Simulation summary

1. ZnGaAsS(010) (No. 29), against: water: HSE06, as a correction to r2SCAN+rVV10 ionisation energy by HSE06 5.63 eV, electron affinity by HSE06 3.14 eV
2. Ti3ZnO (Pm-3m), (100) surface: r2SCAN meta-GGA adsorption energy of whole H2 in r2SCAN -0.41 eV
3. Zr₃Al₃C₅ (No. 194): DFT (PBEsol) shear modulus 161 GPa, Young's modulus 382 GPa; vs measured: shear modulus 157 GPa (ceramic), Young's modulus 374 GPa (ceramic)
4. Cu₆InO₈ (No. 225), neutral oxygen vacancy (V_O): r2SCAN meta-GGA change of the net moment by a vacancy -1.33 μB
5. Ag₂ZnGeTe₄ (No. 82): r2SCAN meta-GGA energy of the cheapest swap of two unlike atoms 0.33 eV
6. Al₂GeTe (No. 122): r2SCAN meta-GGA volume 27 Å³/atom
7. CuHg₂AlTe₄ (No. 82): r2SCAN+rVV10 binding energy of a hydrogen-like donor 2.5 meV, orbital radius of a hydrogen-like donor 167.4 Å, static permittivity that screens a point charge 16.9
8. Sc₃GaO₆ (No. 206): HSE06 hybrid DFT formation energy -3.2 eV/atom